Computed values

* cubic Ca3ScAlSi3O12 [Ia-3, #206]: r2SCAN+U bulk elastic modulus 157 GPa